Q: What does r²SCAN+D4 give for Ge3Ir2Te3 in R-3?
A: The E_form is -0.4 eV/atom.

Q: What does r²SCAN+rVV10 give for orthorhombic sodium beryllium fluoride (Na₂BeF₄) in Pnma?
A: The E_form is -3.3 eV/atom.

Q: What does r²SCAN give for Li4P in R-3m?
A: The E_form is -0.5 eV/atom.

Q: What does HSE give for orthorhombic AlBiO₆Te in Pna2₁?
A: The E_form is -1.6 eV/atom.